Computed values

Within LDA, Sb_{Hf} in rock-salt HfC (substituted fraction x = 1/16) is found to have a density of states within about 0.4 eV of the Fermi level of 0.181 states/eV per atom. ordered Al₂In₀.₅Ga₀.₅NAs₂ (Cm, monoclinic) was studied in PET-OMAD-S (machine-learned potential), where its formation energy equals -0.3 eV/atom. Within PBEsol+D3(BJ), InGa₅Te₄S₂ (Cm, monoclinic) is found to have a calculated smallest direct gap of 0.952 eV. Within rVV10, a 2D slab of Te₂SeO₇ (Pmn2₁, orthorhombic) (1-layer slab) is found to have a formation energy of -0.8 eV/atom. The (110) surface of Co5Si (P4/mmm) (3.6 Å film) was studied in r2SCAN, where its work function equals 4.5 eV. Neutral Sb_{Cd} in BaCaCdSb₂ (Cmc2₁, orthorhombic) (30-atom simulation cell) was studied in HSE06 (remark: doubtful: a hybrid seldom loses a moment, so this one has probably kept a false state from its start), where its calculated widest gap near the Fermi level equals 0.484 eV, its calculated gap between filled and empty levels equals 0.000 eV, its net spin moment of the cell equals 0.000 μB and its largest spin moment on one atom equals 0.000 μB. The (100) facet of Ag₂CuSnTe₄ (I-42m, tetragonal) (t_film = 9.2 Å) was studied in HISS, where its calculated band gap equals 0.0 eV. Within HSE06, Zn_{Ag} in stannite Ag₂CdGeSe₄ (substituted fraction x = 1/8) is found to have a calculated widest gap near the Fermi level of 0.685 eV and a calculated gap between filled and empty levels of 0.000 eV. Within PBEsol, Pt substituting for Ni in Ru3IrNiAl5 (P4mm) (1 in 4) is found to have a density of states within about 0.4 eV of the Fermi level of 0.494 states/eV per atom. Within HSE06, Fe₆CoGe (C2/m, monoclinic) is found to have a calculated band gap of 0.0 eV. Within MS-B86bl, the (001) facet of ordered Si₀.₅Sn₀.₅ (P4₃22, tetragonal) (slab thickness 8.9 Å, H-passivated) is found to have an ionization potential of 5.0 eV. A neutral P-on-N antisite (site 5 of 5) in Ga5AlN5P (Cm) (36-atom cell) was studied in r2SCAN, where its mean outward shift of the defect site's first shell of neighbours equals 0.256 Å and its largest shift of a host atom equals 0.279 Å. Within HISS, the (110) facet of SrCaAuAg (F-43m, cubic) (t_film = 7.9 Å) is found to have a density of states within about 0.2 eV of the Fermi level of 0.570 states/eV per atom. Within r2SCAN, P_{N} (site 4 of 4) in In₂Ga₃AlN₆ (R3, rhombohedral) (substituted fraction x = 1/12) is found to have a lattice constant a of 5.801 Å, a lattice constant c of 16.24 Å, a mean distance from the doped site to its 4 nearest neighbours of 2.300 Å and a change in volume per atom of 4.796 %. Within PBEsol, As substituting for Pd in TaPd2 (Immm) (1 in 18) is found to have a density of states within about 0.4 eV of the Fermi level of 0.535 states/eV per atom. Neutral Vac_{W} (site 3 of 3) in TaVW₄Mo₂ (P-4m2, tetragonal) (32-atom supercell, elemental reference states) was studied in PET-MAD-S 1.6 (machine-learned potential), where its formation energy equals 3.2 eV.